Computed values

- Ge_3≡Ge• + F near the HfO2/Ge(001) interface, 0.4 Å into the Ge from interface 1, the upper (001) face of Ge against HfO2: HSE06 (remark: one site in one model; the site was built around H, so may be tight; a lower structure may be missing; not checked against measurements) binding energy (positive if bound) relative to interstitial F 7.1 Å into the Ge (Fermi level at the VBM of Ge) 2.59 eV, binding energy (positive if bound) relative to interstitial F 7.1 Å into the Ge (Fermi level at mid-gap of Ge) 2.13 eV, binding energy (positive if bound) relative to interstitial F 7.1 Å into the Ge (Fermi level at the CBM of Ge) 1.47 eV
- a Ge dangling bond (backed by three Ge) with added F near the interface of SiO2 on Ge(001), 0.7 Å into the Ge from interface 1: HSE06 (remark: one site in one model; the site was built around H, so may be tight; a lower structure may be missing; not checked against measurements) binding energy (positive if bound) relative to interstitial F 7.1 Å into the Ge (Fermi level at the VBM of Ge) 1.93 eV, binding energy (positive if bound) relative to interstitial F 7.1 Å into the Ge (Fermi level at mid-gap of Ge) 1.60 eV, binding energy (positive if bound) relative to interstitial F 7.1 Å into the Ge (Fermi level at the CBM of Ge) 0.93 eV